Computed values

## Zr3GeO8 [P2/m, #10]
rigid-ion Morse (force field) results
remark: without LO-TO splitting
highest Γ-point phonon frequency: 944 cm-1

## Cu2Cd3Sn3O8 [C2, #5]
SevenNet-0+D3(BJ) (machine-learned potential) results
remark: doubtful: it relaxed to a cell whose proportions differ from the given one's by over 8%; without LO-TO splitting
highest Γ-point phonon frequency: 598 cm-1

## iron diboride [Pnma, #62], under biaxial strain of +1% in the (010) plane
PET-OMat-S+D3(BJ) (machine-learned potential) results
remark: without LO-TO splitting
highest Γ-point phonon frequency: 959 cm-1

## CeLaTa2Te2 [P4mm, #99]
SevenNet-l3i5 (machine-learned potential) results
remark: without LO-TO splitting
highest Γ-point phonon frequency: 179 cm-1